PET-OMat-S (machine-learned potential) gives orthorhombic CdHgSe₂ (Pmn2₁) an isotropic average of the lattice thermal conductivity tensor at room temperature of 1.410 W/m-K and an average κ_L at room temperature (isotopically pure) of 1.415 W/m-K.

DFT-PBEsol predicts that K2YTlI6 (R3) has a Debye temperature from elastic constants of 86.98 K.

r2SCAN+D3(BJ) gives orthorhombic Rb₂K₂Sr₃CaSb₄ (Fmm2) (remark: doubtful: it includes the strain energy of another functional's geometry) an energy relative to the composition-weighted average of RbKCa₂Sb₂ and RbKSr₂Sb₂ in their P4mm forms of 3.651 meV atom⁻¹.

DFT-HSE06 predicts that In3Cr2NiO6 (C2/m) (remark: not the ground state) has a cell volume per atom of 12.6 Å3/atom.

vdW-DF2 gives hexagonal HfVCS (P-6m2) an E_f of -1.00 eV/atom.

Stillinger-Weber (force field) predicts that monoclinic Cd₂Hg₂SeS₂Te (Pm) (remark: without LO-TO splitting) has an ω_max(Γ) of 355 cm-1.

PET-OMat-S (machine-learned potential) predicts that SnGeSe4 (P-42c) has an elastic modulus C44 of 13.69 GPa, a Poisson's ratio (Voigt–Reuss–Hill average) of 0.296, a v_L (polycrystal) of 2.649 km s⁻¹, a polycrystalline transverse sound velocity of 1.426 km s⁻¹ and a Debye temperature from elastic constants of 151.2 K.

PET-OMat-S+D3(BJ) (machine-learned potential) predicts that tetragonal Cs₂SiCl₅Br (I4mm) has a softest optical mode frequency at q = 0 (negative if unstable) of 50.65 cm-1.

DFT-HSE06 gives SrSi2-type BaSi₂ (uniaxial [001] strain of +1.5%) a calculated band gap of 0.34 eV. Measurements on unstrained BaSi2 (orthorhombic BaSi2 type, Pnma) find a band gap of 1.3 eV (300 K, indirect).

DFT-PBEsol gives monoclinic MgZn₅S₂Se₄ (Cm) (uniaxial [001] strain of -1.5%) a cell volume per atom of 21.7 Å3/atom.

DFT-PBEsol predicts that tetragonal Ti₃Ag₄ (I4/mmm) has an E_f of -0.04 eV/atom.

DFT-HSE06 predicts that orthorhombic Ba₃PdAs₄ (Immm) (remark: doubtful) has a calculated band gap of 0.37 eV.